Simulation summary

PET-MAD, on structures that it relaxed and DFT didn't gives a (10-12) slab of Ca5As3 (space group No. 193) (remark: on (10−12), with the saddle 0.16 eV below the gas) an energy barrier for dissociating gaseous NH3 on the surface from a machine learning force field (MLFF), with structures optimised by the same model of 0.00 eV. PET-MAD, on structures that it relaxed and DFT didn't predicts that a (100) slab of Ba4GeO (space group No. 63) (remark: on (100), N next to Ba, H to Ba and Ge) has an energy barrier for dissociating gaseous NH3 on the surface from a machine learning force field (MLFF), with structures optimised by the same model of 0.08 eV, an activation energy for NH3* dissociation (ML potential energies and geometries) of 0.65 eV, a transition-state energy for NH3 dissociation (MLIP energies and geometries) of 0.08 eV and a machine-learned force field (MLFF) energy of side-by-side NH3 dissociation products at MLFF-optimized geometries of -1.40 eV. PET-MAD, on structures that it relaxed and DFT didn't predicts that a (0001) slab of Dy3Co11B4 (space group No. 191) (remark: on the Co side of (0001), with the saddle 0.63 eV below the gas) has an energy barrier for dissociating gaseous NH3 on the surface from a machine learning force field (MLFF), with structures optimised by the same model of 0.00 eV. PET-MAD, on structures that it relaxed and DFT didn't predicts that a (0001) slab of Sr3Ca2As3 (space group No. 193) (remark: on (0001), N next to Ca, H to As, Ca and Sr) has an energy barrier for dissociating gaseous NH3 on the surface from a machine learning force field (MLFF), with structures optimised by the same model of 0.11 eV, an activation energy for NH3* dissociation (ML potential energies and geometries) of 1.06 eV and a transition-state energy for NH3 dissociation (MLIP energies and geometries) of 0.11 eV. PET-MAD, on structures that it relaxed and DFT didn't gives a (112) slab of LaCo2AsN (space group No. 63) (remark: on (112), nearest to Co and La) an energy barrier for dissociating gaseous NH3 on the surface from a machine learning force field (MLFF), with structures optimised by the same model of 0.18 eV, an activation energy for NH3* dissociation (ML potential energies and geometries) of 1.13 eV and a transition-state energy for NH3 dissociation (MLIP energies and geometries) of 0.18 eV. PET-MAD, on structures that it relaxed and DFT didn't gives a (10-10) slab of Sc2AsS (space group No. 194) (remark: on (10−10), with the saddle 0.31 eV below the gas) an energy barrier for dissociating gaseous NH3 on the surface from a machine learning force field (MLFF), with structures optimised by the same model of 0.00 eV.